DFT results

F/4H-SiC(11-20) at 29.8 F per nm², starting from the bare surface, removal of one surface atom as SiF3(g), surface unit cell of 1.07 nm² by rev-vdW-DF2//r2SCAN+rVV10 (remark: not checked against measurements; a rebuilt layer, which a real surface needn't reach; an upper bound) → removal energy (at the easiest site found, with any ligands taken from the surface) 0.92 eV
diamond(111), with one H on each top C atom, after adsorbing 13.7 H per nm², removal of one surface atom as CH2(g), surface unit cell of 0.88 nm² by RPBE//r2SCAN+rVV10 (remark: not checked against measurements; a rebuilt layer, which a real surface needn't reach; an upper bound) → removal energy (at the easiest site found, with any ligands taken from the surface) 6.23 eV
initially bare Si(100), with buckled dimers (p(2×2)), after adsorbing 13.5 S per nm², removal of one surface atom as Si(g), 1.18 nm² cell by HSE06//r2SCAN+rVV10 (remark: not checked against measurements; a rebuilt layer, which a real surface needn't reach; an upper bound) → removal energy (at the easiest site found, with any ligands taken from the surface) 7.52 eV
initially bare amorphous Al2O3 surface after substitution of 2 Br for each of 2.7 O atoms per nm², removal of one surface atom as AlBr3(g), surface unit cell of 1.11 nm² by HSE06//r2SCAN+rVV10 (remark: not checked against measurements; a rebuilt layer, which a real surface needn't reach; an upper bound; one patch of a glass that a learned potential made) → removal energy (at the easiest site found, with any ligands taken from the surface) 3.50 eV
initially bare tetragonal SrTiO3(001), SrO-ended, after replacing 0.8 O per nm² by 2 F each, removal of one surface atom as SrF2(g), 1.21 nm² cell by rev-vdW-DF2//r2SCAN+rVV10 (remark: not checked against measurements; an upper bound) → removal energy (at the easiest site found, with any ligands taken from the surface) 5.23 eV
Cl adsorbed on clean Ta(110), coverage 13.0 nm⁻², removal of one surface atom as Ta(g), surface unit cell of 0.92 nm² by RPBE//r2SCAN+rVV10 (remark: not checked against measurements; an upper bound) → removal energy (at the easiest site found, with any ligands taken from the surface) 8.98 eV
bare InP(110) following hydrogen adsorption, 10.9 × 10¹⁴ cm⁻² H added, removal of one surface atom as PH3(g), surface unit cell of 1.47 nm² by HSE06//r2SCAN+rVV10 (remark: not checked against measurements; a rebuilt layer, which a real surface needn't reach; an upper bound) → removal energy (at the easiest site found, with any ligands taken from the surface) 0.50 eV
bare ZrN(100) following chlorine adsorption, 2.4 × 10¹⁴ cm⁻² Cl added, removal of one surface atom as ZrCl(g), surface unit cell of 0.84 nm² by r2SCAN+rVV10 (remark: not checked against measurements; an upper bound) → removal energy (at the easiest site found, with any ligands taken from the surface) 8.48 eV
bare In0.5Ga0.5As(110) following chlorine adsorption, 5.5 × 10¹⁴ cm⁻² Cl added, removal of one surface atom as InCl3(g), surface unit cell of 1.46 nm² by r2SCAN+rVV10 (remark: not checked against measurements; a rebuilt layer, which a real surface needn't reach; an upper bound; the alloy is an ordered stand-in) → removal energy (at the easiest site found, with any ligands taken from the surface) 3.36 eV
Ge(100)-(2×1):H (one H on each dimer atom) with 4.7 H per nm² replaced by Cl, removal of one surface atom as GeCl(g), surface unit cell of 1.28 nm² by rev-vdW-DF2//r2SCAN+rVV10 (remark: not checked against measurements; an upper bound) → removal energy (at the easiest site found, with any ligands taken from the surface) 3.99 eV
H adsorbed on clean Au(100), coverage 5.9 nm⁻², removal of one surface atom as Au(g), surface unit cell of 1.34 nm² by rev-vdW-DF2//r2SCAN+rVV10 (remark: not checked against measurements; an upper bound) → removal energy (at the easiest site found, with any ligands taken from the surface) 3.96 eV
initially bare Rh(100), after adsorbing 3.5 I per nm², removal of one surface atom as Rh(g), 1.15 nm² cell by RPBE//r2SCAN+rVV10 (remark: not checked against measurements; an upper bound; r2SCAN+rVV10's magnetism here may be an artefact) → removal energy (at the easiest site found, with any ligands taken from the surface) 5.37 eV
Br adsorbed on clean Mo(100), coverage 7.6 nm⁻², removal of one surface atom as Mo(g), surface unit cell of 0.79 nm² by r2SCAN+rVV10 (remark: not checked against measurements; an upper bound; r2SCAN+rVV10's magnetism here may be an artefact) → removal energy (at the easiest site found, with any ligands taken from the surface) 6.45 eV
rearranged hydroxyl-terminated (OH) hexagonal La2O3(0001) slab after HCl adsorption at 3.3 molecules nm⁻², removal of one surface atom as LaCl3(g), surface unit cell of 1.20 nm² by HSE06//r2SCAN+rVV10 (remark: not checked against measurements; a rebuilt layer, which a real surface needn't reach; an upper bound) → removal energy (at the easiest site found, with any ligands taken from the surface) 5.27 eV
Si0.5Ge0.5(100) with the buckled-dimer p(2×2) reconstruction, originally bare, with an adsorbed Cl density of 4.9 atoms nm⁻², removal of one surface atom as SiCl(g), surface unit cell of 1.23 nm² by HSE06//r2SCAN+rVV10 (remark: not checked against measurements; an upper bound; its electronic state is in doubt; one random arrangement of the alloy) → removal energy (at the easiest site found, with any ligands taken from the surface) 4.63 eV
(110) face of W carrying half a monolayer of O adatoms in threefold hollows with 2×1 periodicity, following adsorptive uptake of 10.6 F per nm², removal of one surface atom as WF5(g), surface unit cell of 1.13 nm² by r2SCAN+rVV10 (remark: not checked against measurements; a rebuilt layer, which a real surface needn't reach; an upper bound) → removal energy (at the easiest site found, with any ligands taken from the surface) 2.32 eV
GaAs(110) slab with 2.2 HBr per nm² adsorbed on its originally bare surface, removal of one surface atom as GaBr3(g), surface unit cell of 1.35 nm² by rev-vdW-DF2//r2SCAN+rVV10 (remark: not checked against measurements; an upper bound) → removal energy (at the easiest site found, with any ligands taken from the surface) 2.84 eV
Ir(111) precovered with 0.25 ML O at fcc hollow sites in a (2×2) arrangement, plus 11.8 adsorbed F per nm², removal of one surface atom as IrF6(g), surface unit cell of 1.02 nm² by r2SCAN+rVV10 (remark: not checked against measurements; a rebuilt layer, which a real surface needn't reach; an upper bound; r2SCAN+rVV10's magnetism here may be an artefact) → removal energy (at the easiest site found, with any ligands taken from the surface) 2.75 eV
anatase TiO2(001) fluorinated with 4.7 terminal F nm⁻², plus 6.2 HF nm⁻² adsorbed, removal of one surface atom as H2O(g), surface unit cell of 1.28 nm² by RPBE//r2SCAN+rVV10 (remark: not checked against measurements; a rebuilt layer, which a real surface needn't reach; an upper bound) → removal energy (at the easiest site found, with any ligands taken from the surface) 0.56 eV
a-Si2N2O with NH2, OH and NH at 1.7, 3.4 and 3.4 per nm² respectively, after adsorption of 3.4 HCl per nm², removal of one surface atom as H2O(g), surface unit cell of 1.18 nm² by HSE06//r2SCAN+rVV10 (remark: not checked against measurements; a rebuilt layer, which a real surface needn't reach; an upper bound; one patch of a glass that a learned potential made; the starting surface has a lower form) → removal energy (at the easiest site found, with any ligands taken from the surface) 1.27 eV
rearranged configuration of clean monoclinic ZrO2(001) after HCl adsorption at 5.6 molecules/nm², removal of one surface atom as ZrCl4(g), surface unit cell of 1.07 nm² by HSE06//r2SCAN+rVV10 (remark: not checked against measurements; a rebuilt layer, which a real surface needn't reach; an upper bound) → removal energy (at the easiest site found, with any ligands taken from the surface) 2.85 eV
initially bare rutile SnO2(110), after adsorbing 7.0 HBr per nm², removal of one surface atom as SnBr4(g), 1.29 nm² cell by RPBE//r2SCAN+rVV10 (remark: not checked against measurements; a rebuilt layer, which a real surface needn't reach; an upper bound; sensitive to the slab's thickness) → removal energy (at the easiest site found, with any ligands taken from the surface) -0.68 eV
rearranged form of bare β-Si3N4(0001), after replacing 2.7 N per nm² by 3 Br each, removal of one surface atom as SiBr4(g), 1.50 nm² cell by RPBE//r2SCAN+rVV10 (remark: not checked against measurements; a rebuilt layer, which a real surface needn't reach; an upper bound) → removal energy (at the easiest site found, with any ligands taken from the surface) 0.16 eV
rearranged model of free-OH-bearing amorphous SiO2 with HF adsorbed at an areal density of 0.7 nm⁻², removal of one surface atom as H2O(g), surface unit cell of 1.45 nm² by RPBE//r2SCAN+rVV10 (remark: not checked against measurements; a rebuilt layer, which a real surface needn't reach; an upper bound; one patch of a glass that a learned potential made) → removal energy (at the easiest site found, with any ligands taken from the surface) 4.39 eV
F adsorbed on clean Cu(100), coverage 3.9 nm⁻², removal of one surface atom as CuF2(g), surface unit cell of 1.01 nm² by RPBE//r2SCAN+rVV10 (remark: not checked against measurements; an upper bound) → removal energy (at the easiest site found, with any ligands taken from the surface) 2.60 eV
initially bare a-InGaZnO4 with 7.7 HBr adsorbed per nm², removal of one surface atom as H2O(g), surface unit cell of 1.16 nm² by r2SCAN+rVV10 (remark: not checked against measurements; a rebuilt layer, which a real surface needn't reach; an upper bound; one patch of a glass that a learned potential made) → removal energy (at the easiest site found, with any ligands taken from the surface) 1.04 eV
reconstructed clean C54-TiSi2(001) after adsorption of 15.3 F per nm², removal of one surface atom as SiF4(g), surface unit cell of 1.57 nm² by RPBE//r2SCAN+rVV10 (remark: not checked against measurements; a rebuilt layer, which a real surface needn't reach; an upper bound) → removal energy (at the easiest site found, with any ligands taken from the surface) -0.70 eV
H adsorbed on clean Nb(110), coverage 9.8 nm⁻², removal of one surface atom as Nb(g), surface unit cell of 0.92 nm² by RPBE//r2SCAN+rVV10 (remark: not checked against measurements; an upper bound) → removal energy (at the easiest site found, with any ligands taken from the surface) 7.93 eV
initially bare GaN(10-10), after replacing 2.0 N per nm² by 3 Br each, removal of one surface atom as GaBr3(g), 0.99 nm² cell by RPBE//r2SCAN+rVV10 (remark: not checked against measurements; an upper bound) → removal energy (at the easiest site found, with any ligands taken from the surface) 1.71 eV
Br adsorbed on clean Ag(111), coverage 1.2 nm⁻², removal of one surface atom as Ag(g), surface unit cell of 0.86 nm² by r2SCAN+rVV10 (remark: not checked against measurements; an upper bound) → removal energy (at the easiest site found, with any ligands taken from the surface) 3.59 eV
initially bare Ru(10-10), after adsorbing 4.4 Br per nm², removal of one surface atom as Ru(g), 0.92 nm² cell by rev-vdW-DF2//r2SCAN+rVV10 (remark: not checked against measurements; an upper bound; its electronic state is in doubt; r2SCAN+rVV10's magnetism here may be an artefact) → removal energy (at the easiest site found, with any ligands taken from the surface) 8.36 eV
Cl adsorbed on clean Pd(111), coverage 5.1 nm⁻², removal of one surface atom as PdCl2(g), surface unit cell of 0.79 nm² by rev-vdW-DF2//r2SCAN+rVV10 (remark: not checked against measurements; an upper bound; its electronic state is in doubt; r2SCAN+rVV10's magnetism here may be an artefact) → removal energy (at the easiest site found, with any ligands taken from the surface) 5.26 eV